Computed values

We ran transition-state theory with Eckart tunneling on ωB97M-V//ωB97X-D3(BJ) on gas-phase [Ni(tmeda)Cl2] + F ⟶ [Ni(CH3N(CH2)CH2CH2N(CH3)CH3)Cl2] + HF (tmeda: tetramethylethylenediamine) (remark: not checked against measurements; in ωB97M-V at 300 °C it's limited by collisions, so only an upper bound; spin-contaminated; part of the path wasn't followed, so the barrier may be higher; overstated, as the saddle lies below the reactants) and found that its log10 of the per-collision reaction probability at 100 °C in the high-pressure limit is 0.0, its log10 of the per-collision reaction probability at 200 °C in the high-pressure limit is 0.0, its log10 of the per-collision reaction probability at 300 °C in the high-pressure limit is -0.1 and its log10 of the per-collision reaction probability at 400 °C in the high-pressure limit is -0.4.

When the protonolysis reaction AlH(CH3)2 + (CH3)2NNH2 → Al(CH3N(CH3)NH)(CH3)2 + H2 in the gas phase is calculated with transition-state theory with Eckart tunneling on ωB97M-V//ωB97X-D3(BJ) (remark: this method missed its lab check on rates), the log10 of the per-collision reaction probability at 100 °C in the high-pressure limit is -6.4, the log10 of the per-collision reaction probability at 200 °C in the high-pressure limit is -6.3, the log10 of the per-collision reaction probability at 300 °C in the high-pressure limit is -6.3 and the log10 of the per-collision reaction probability at 400 °C in the high-pressure limit is -6.2.

We ran transition-state theory with Eckart tunneling on ωB97M-V//ωB97X-D3(BJ) on the gas-phase proton-transfer reaction Sn(CH3)2(OH)2 + H2O → Sn(CH3)(OH)3 + CH4 (remark: this method missed its lab check on rates) and found that its log10 of the per-collision reaction probability at 100 °C in the high-pressure limit is -22.3, its log10 of the per-collision reaction probability at 200 °C in the high-pressure limit is -18.8, its log10 of the per-collision reaction probability at 300 °C in the high-pressure limit is -16.4 and its log10 of the per-collision reaction probability at 400 °C in the high-pressure limit is -14.7.

When the gas-phase proton-transfer reaction NbCl5 + CH3SH → Nb(CH3S)Cl4 + HCl is calculated with transition-state theory with Eckart tunneling on ωB97M-V//ωB97X-D3(BJ) (remark: this method missed its lab check on rates), the log10 of the per-collision reaction probability at 100 °C in the high-pressure limit is -8.0, the log10 of the per-collision reaction probability at 200 °C in the high-pressure limit is -7.4, the log10 of the per-collision reaction probability at 300 °C in the high-pressure limit is -6.9 and the log10 of the per-collision reaction probability at 400 °C in the high-pressure limit is -6.6.

When the gas-phase reaction HfCp2Cl2 + Si(NH2)4 → Hf(NH2)Cp2Cl + SiCl(NH2)3 (second reactant: a molecular model of an amino group; surface modeled: silicon nitride) is calculated with transition-state theory with Eckart tunneling on ωB97M-V//ωB97X-D3(BJ) (remark: not checked against measurements; part of the path wasn't followed, so the barrier may be higher), the log10 of the per-collision reaction probability at 100 °C in the high-pressure limit is -17.5, the log10 of the per-collision reaction probability at 200 °C in the high-pressure limit is -15.1, the log10 of the per-collision reaction probability at 300 °C in the high-pressure limit is -13.5 and the log10 of the per-collision reaction probability at 400 °C in the high-pressure limit is -12.4.

We ran transition-state theory with Eckart tunneling on ωB97M-V//ωB97X-D3(BJ) (ωB97X-V for some structures) on the gas-phase protolysis Ru(acac)2(CO)2 + HCl → Ru(acac)Cl(CO)2 + Hacac (Hacac: acetylacetone (enol), acac: acetylacetonate) (remark: this method missed its lab check on rates) and found that its log10 of the per-collision reaction probability at 100 °C in the high-pressure limit is -14.0, its log10 of the per-collision reaction probability at 200 °C in the high-pressure limit is -11.9, its log10 of the per-collision reaction probability at 300 °C in the high-pressure limit is -10.5 and its log10 of the per-collision reaction probability at 400 °C in the high-pressure limit is -9.6.

When the gas-phase proton-transfer reaction HfCl4 + CH3CH2OH → Hf(CH3CH2O)Cl3 + HCl is calculated with transition-state theory with Eckart tunneling on ωB97M-V//ωB97X-D3(BJ) (remark: this method missed its lab check on rates), the log10 of the per-collision reaction probability at 100 °C in the high-pressure limit is -4.1, the log10 of the per-collision reaction probability at 200 °C in the high-pressure limit is -4.3, the log10 of the per-collision reaction probability at 300 °C in the high-pressure limit is -4.4 and the log10 of the per-collision reaction probability at 400 °C in the high-pressure limit is -4.4.

When the gas-phase ligand exchange VCl4 + Al(CH3)3 → V(CH3)Cl3 + Al(CH3)2Cl is calculated with transition-state theory with Eckart tunneling on ωB97M-V//ωB97X-D3(BJ) (remark: not checked against measurements; part of the path wasn't followed, so the barrier may be higher; overstated, as the saddle lies below the reactants), the log10 of the per-collision reaction probability at 100 °C in the high-pressure limit is -3.3, the log10 of the per-collision reaction probability at 200 °C in the high-pressure limit is -3.7, the log10 of the per-collision reaction probability at 300 °C in the high-pressure limit is -3.9 and the log10 of the per-collision reaction probability at 400 °C in the high-pressure limit is -4.0.

We ran transition-state theory with Eckart tunneling on ωB97M-V//ωB97X-D3(BJ) on the gas-phase abstraction pathway from RuH2(PF3)4 + H to RuH(PF3)4 + H2 (remark: not checked against measurements) and found that its log10 of the per-collision reaction probability at 100 °C in the high-pressure limit is -2.6, its log10 of the per-collision reaction probability at 200 °C in the high-pressure limit is -2.4, its log10 of the per-collision reaction probability at 300 °C in the high-pressure limit is -2.3 and its log10 of the per-collision reaction probability at 400 °C in the high-pressure limit is -2.2.

When the gas-phase proton-transfer reaction BCl2NH2 + NH3 → BCl(NH2)2 + HCl is calculated with transition-state theory with Eckart tunneling on ωB97M-V//ωB97X-D3(BJ) (remark: this method missed its lab check on rates), the log10 of the per-collision reaction probability at 100 °C in the high-pressure limit is -9.2, the log10 of the per-collision reaction probability at 200 °C in the high-pressure limit is -8.1, the log10 of the per-collision reaction probability at 300 °C in the high-pressure limit is -7.4 and the log10 of the per-collision reaction probability at 400 °C in the high-pressure limit is -6.9.

When the gas-phase ligand exchange B(CH3)3 + Si(CH3)3(N(CH3)2) → B(CH3)2(N(CH3)2) + Si(CH3)4 is calculated with transition-state theory with Eckart tunneling on ωB97M-V//ωB97X-D3(BJ) (remark: not checked against measurements), the log10 of the per-collision reaction probability at 100 °C in the high-pressure limit is -27.7, the log10 of the per-collision reaction probability at 200 °C in the high-pressure limit is -23.5, the log10 of the per-collision reaction probability at 300 °C in the high-pressure limit is -20.7 and the log10 of the per-collision reaction probability at 400 °C in the high-pressure limit is -18.7.

We ran transition-state theory with Eckart tunneling on ωB97M-V//ωB97X-D3(BJ) on the bimolecular gas-phase exchange SiCl(CH2CH3)2(CH3) + Zn(C2H5)2 → SiCl(CH2CH3)3 + Zn(C2H5)(CH3) (remark: not checked against measurements; a lower saddle may exist) and found that its log10 of the per-collision reaction probability at 100 °C in the high-pressure limit is -32.5, its log10 of the per-collision reaction probability at 200 °C in the high-pressure limit is -27.3, its log10 of the per-collision reaction probability at 300 °C in the high-pressure limit is -23.9 and its log10 of the per-collision reaction probability at 400 °C in the high-pressure limit is -21.5.

We ran transition-state theory with Eckart tunneling on ωB97M-V//ωB97X-D3(BJ) on the gas-phase oxidative addition of H2O to IrH(PF3)3 to form IrH2(OH)(PF3)3 (remark: this method missed its lab check on rates; may be far slower at low pressure) and found that its log10 of the per-collision reaction probability at 100 °C in the high-pressure limit is -18.3, its log10 of the per-collision reaction probability at 200 °C in the high-pressure limit is -15.6, its log10 of the per-collision reaction probability at 300 °C in the high-pressure limit is -13.7 and its log10 of the per-collision reaction probability at 400 °C in the high-pressure limit is -12.3.

We ran transition-state theory with Eckart tunneling on ωB97M-V//ωB97X-D3(BJ) on the gas-phase proton-transfer reaction PtF6 + N2H4 → Pt(NH2NH)F5 + HF (remark: this method missed its lab check on rates; in ωB97M-V at 300 °C it's limited by collisions, so only an upper bound; overstated, as the saddle lies below the reactants; strong spin-orbit coupling is left out) and found that its log10 of the per-collision reaction probability at 100 °C in the high-pressure limit is 0.0, its log10 of the per-collision reaction probability at 200 °C in the high-pressure limit is 0.0, its log10 of the per-collision reaction probability at 300 °C in the high-pressure limit is 0.0 and its log10 of the per-collision reaction probability at 400 °C in the high-pressure limit is 0.0.

When the bimolecular gas-phase exchange SnCl4 + SiH(CH3)3 → SnHCl3 + SiCl(CH3)3 is calculated with transition-state theory with Eckart tunneling on ωB97M-V//ωB97X-D3(BJ) (remark: not checked against measurements), the log10 of the per-collision reaction probability at 100 °C in the high-pressure limit is -20.5, the log10 of the per-collision reaction probability at 200 °C in the high-pressure limit is -17.2, the log10 of the per-collision reaction probability at 300 °C in the high-pressure limit is -15.1 and the log10 of the per-collision reaction probability at 400 °C in the high-pressure limit is -13.6.

We ran transition-state theory with Eckart tunneling on ωB97M-V//ωB97X-D3(BJ) on the gas-phase addition MoO2Cl2 + SiH3N(CH3)2 → MoO(N(CH3)2)(SiH3O)Cl2 (remark: not checked against measurements; may be far slower at low pressure) and found that its log10 of the per-collision reaction probability at 100 °C in the high-pressure limit is -9.5, its log10 of the per-collision reaction probability at 200 °C in the high-pressure limit is -9.0, its log10 of the per-collision reaction probability at 300 °C in the high-pressure limit is -8.7 and its log10 of the per-collision reaction probability at 400 °C in the high-pressure limit is -8.4.

We ran transition-state theory with Eckart tunneling on ωB97M-V//ωB97X-D3(BJ) on the gas-phase abstraction Pt(CH3)2(cod) + O → Pt(cyclo[CH2CH2CHCHCH2CHCHCH])(CH3)2 + OH (cod: 1,5-cyclooctadiene) (remark: not checked against measurements; overstated, as the saddle lies below the reactants) and found that its log10 of the per-collision reaction probability at 100 °C in the high-pressure limit is -0.1, its log10 of the per-collision reaction probability at 200 °C in the high-pressure limit is -0.4, its log10 of the per-collision reaction probability at 300 °C in the high-pressure limit is -0.8 and its log10 of the per-collision reaction probability at 400 °C in the high-pressure limit is -1.1.

We ran transition-state theory with Eckart tunneling on ωB97M-V//ωB97X-D3(BJ) on the gas-phase abstraction reaction of IrCl(CO)3 with SiH3 to give Ir(CO)3 and SiH3Cl (remark: not checked against measurements; in ωB97M-V at 300 °C it's limited by collisions, so only an upper bound; overstated, as the saddle lies below the reactants; strong spin-orbit coupling is left out) and found that its log10 of the per-collision reaction probability at 100 °C in the high-pressure limit is 0.0, its log10 of the per-collision reaction probability at 200 °C in the high-pressure limit is 0.0, its log10 of the per-collision reaction probability at 300 °C in the high-pressure limit is -0.2 and its log10 of the per-collision reaction probability at 400 °C in the high-pressure limit is -0.6.